Calculated properties

Crystal	Symmetry	System	Method	Remark	Result
Nb5Pb3	Cmmm	-	HISS	-	density of states within about 0.2 eV of the Fermi level 0.486 states/eV per atom
hexagonal ZrO	P-62m	+3.6% shear strain between [0001] and [1-100]	DFT (PBEsol)	without LO-TO splitting	highest zone-center phonon frequency 541 cm-1